According to RPBE, atomic F adsorbed on Pt(111), with a quarter layer of O in fcc hollows (2×2) (coverage 0.94 per nm²) has a d_min(F_ads-Pt_surf) of 2.00 Å.